{"formula": "monoclinic SnGeSSe₃", "sg": "Pm, #6", "xc": "SCAN", "remark": "doubtful: it includes the strain energy of another functional's geometry", "formation energy [eV/atom]": -0.23}
{"formula": "tetragonal In₄AlP₂As₃", "sg": "I-4m2, #119", "xc": "PBE+D3", "remark": "doubtful: it includes the strain energy of another functional's geometry", "formation energy [eV/atom]": -0.28}
{"formula": "orthorhombic Re₂RuPtSi₂", "sg": "Pmn2₁, #31", "xc": "SevenNet-0 (machine-learned potential)", "formation energy [eV/atom]": -0.27}
{"formula": "tetragonal Si₃GeSn₂", "sg": "I-4m2, #119", "xc": "MACE-MPA-0 (machine-learned potential)", "formation energy [eV/atom]": 0.13}
{"formula": "inverse perovskite Ba₃PbO", "sg": "Pm-3m, #221", "xc": "MS2", "remark": "doubtful: it includes the strain energy of another functional's geometry", "formation energy [eV/atom]": -1.42}
{"formula": "monoclinic Pt₂PdNiSi₄", "sg": "Pm, #6", "xc": "PET-OMat-S (machine-learned potential)", "formation energy [eV/atom]": -0.58}
{"formula": "CsKF2", "sg": "P4/mmm", "xc": "DFT (PBEsol)", "formation energy [eV/atom]": -2.65}
{"formula": "monoclinic ScInNb₂S₄Se₄", "sg": "Cm, #8", "xc": "r2SCAN meta-GGA", "remark": "doubtful: it includes the strain energy of another functional's geometry", "formation energy [eV/atom]": -1.06}
{"formula": "monoclinic hafnium oxide", "sg": "P2₁/c, #14", "xc": "MACE-MPA-0 (machine-learned potential)", "formation energy [eV/atom]": -3.73, "observed": "formation enthalpy = -1113 kJ/mol (monoclinic, 298 K)"}
{"formula": "monoclinic Sc₃InN₄", "sg": "P2₁/m, #11", "xc": "PET-OMat-S+D3(BJ) (machine-learned potential)", "formation energy [eV/atom]": -1.55}
{"formula": "trigonal CSi₃", "sg": "P3m1, #156", "xc": "PBE+D3(BJ)", "remark": "doubtful: it includes the strain energy of another functional's geometry", "formation energy [eV/atom]": 0.26}
{"formula": "Sc2AlGaO6", "sg": "Cm", "xc": "DFT (PBE)", "formation energy [eV/atom]": -2.89}
{"formula": "orthorhombic TaNbAsP", "sg": "Imm2, #44", "xc": "vdW-DF-cx", "remark": "doubtful: it includes the strain energy of another functional's geometry", "formation energy [eV/atom]": -0.83}
{"formula": "rock-salt lanthanum phosphide", "xc": "MACE-MPA-0 (machine-learned potential)", "formation energy [eV/atom]": -1.59, "observed": "formation enthalpy = -72.2 kcal/mol, or -1.57 eV/atom (NaCl type)"}
{"formula": "ScGaZnO4", "sg": "R3m", "xc": "DFT-LDA", "remark": "doubtful: it includes the strain energy of another functional's geometry", "formation energy [eV/atom]": -2.75}
{"formula": "SnPbSeS", "sg": "I-4m2", "xc": "PET-OMAD-S (machine-learned potential)", "formation energy [eV/atom]": -0.49}
{"formula": "monoclinic Sr₄HfZrO₈", "sg": "P2/m, #10", "xc": "SevenNet-l3i5 (machine-learned potential)", "formation energy [eV/atom]": -3.12}
{"formula": "orthorhombic TiTaSi₄", "sg": "Amm2, #38", "xc": "PET-MAD-S 1.6 (machine-learned potential)", "formation energy [eV/atom]": -0.45}
{"formula": "Ni6PGaSn", "sg": "P-6", "xc": "r2SCAN meta-GGA", "remark": "doubtful: it includes the strain energy of another functional's geometry", "formation energy [eV/atom]": -0.33}
{"formula": "GeSc2Se4", "sg": "I-4m2", "xc": "DFT-LDA", "remark": "doubtful: it includes the strain energy of another functional's geometry", "formation energy [eV/atom]": -1.21}
{"formula": "rhombohedral CoAlO₃", "sg": "R-3, #148", "xc": "DFT (PBEsol)", "formation energy [eV/atom]": -2.00}
{"formula": "triclinic Ag₄Zn₂Si₂S₅O₃", "sg": "P1, #1", "xc": "MACE-MPA-0+D3(BJ) (machine-learned potential)", "formation energy [eV/atom]": -0.92}
{"formula": "monoclinic Zr₄NbN₅", "sg": "C2/m, #12", "xc": "PET-OMat-S (machine-learned potential)", "formation energy [eV/atom]": -1.65}
{"formula": "trigonal Cu₂ScGaO₄", "sg": "P-3m1, #164", "xc": "revPBE", "remark": "doubtful: it includes the strain energy of another functional's geometry", "formation energy [eV/atom]": -1.69}